Simulation summary

Calculations on tetragonal ordered AlAs₀.₅Sb₀.₅ in P4̄m2 with PBEsol yield a bulk modulus B of 62 GPa.

Calculations on trigonal ordered Ge₀.₂₅Si₀.₇₅ in P3m1 ([0001] axis strained uniaxially by -1.5%) with PBEsol yield a bulk modulus B of 92 GPa.

Calculations on cubic AuY in Pm3̄m (cell parameters taken from YCu) with r2SCAN yield a bulk modulus B of 147 GPa.

Calculations on zinc-blende indium mononitride with PBEsol yield a bulk modulus B of 135 GPa. Experimentally, InN (wurtzite, P63mc) has a bulk modulus of 139 GPa (X-ray).

Calculations on fcc elemental lead with PBE yield a bulk modulus B of 40 GPa. When it is measured, the bulk modulus is 42 GPa (298 K).

With PBEsol, we obtain for tetragonal Ir₂AgTi in P4/mmm a bulk modulus B of 253 GPa.

With PBEsol, we obtain for cubic Mo₂TiNb in Fm3̄m a bulk modulus B of 209 GPa.

Calculations on Cu2AlInTe4 in I-4 with PET-OMAD-S (machine-learned potential) yield a bulk modulus B of 52 GPa.

Calculations on RhCoNiAl3 in P4mm with PBEsol yield a bulk modulus B of 190 GPa.

With PBEsol, we obtain for hexagonal vanadium diboride a bulk modulus B of 300 GPa. Experiment gives it a bulk modulus of 322 GPa.

With PBEsol, we obtain for cubic AuNb₇ in Im3̄m a bulk modulus B of 195 GPa.

Calculations on half-Heusler yttrium palladium bismuthide with PBEsol yield a bulk modulus B of 88 GPa.

Calculations on rhombohedral trinickel disulphide (Ni₃S₂) in R32 with PBEsol yield a bulk modulus B of 148 GPa.

With r2SCAN, we obtain for tetragonal AlIr₂Ta in P4/mmm a bulk modulus B of 274 GPa.

Calculations on hexagonal RuZr₂N in P6₃/mmc with PET-MAD-S 1.6 (machine-learned potential) yield a bulk modulus B of 192 GPa.

Calculations on CsCl-type RhIn in Pm-3m with LDA yield a bulk modulus B of 188 GPa.